DFT results

4H-SiC, silicon–titanium defect pair (Si(C)–Ti(Si)), 4H polytype, charge +1, spin 1/2, on the quasi-cubic site of C and the quasi-cubic site of Si, about C3v symmetry, nucleus: C with 4 Si at 1.97 to 2.00 Å and 1 Ti at 2.16 Å, 4.66 Å from the atom with the most spin by r²SCAN on HSE06 geometries (remark: in a test radical the isotropic part was over 25% off the all-electron value) => isotropic ¹³C hyperfine coupling constant 4.95 MHz, ¹³C anisotropic hyperfine parameter b (A∥ = a + 2b) 3.32 MHz
diamond (C), beryllium–vacancy pair (Be(C)–V(C)), charge -2, spin 1, about C3v symmetry, nucleus: C with 4 C at 1.51 to 1.55 Å, 1.51 Å from the atom with the most spin, mean of 6 alike by DD-PBE0 on HSE06 geometries => isotropic ¹³C hyperfine coupling constant -5.95 MHz, ¹³C anisotropic hyperfine parameter b (A∥ = a + 2b) 1.04 MHz, spin-up minus spin-down electron count in the atom's Voronoi cell 0.004 electrons